Formula  Symmetry  Case  Theory  Remark  Top optical phonon [cm-1]
RePtSb  No. 216  in the MnPtSb lattice  SevenNet-0 (machine-learned potential)  without LO-TO splitting  144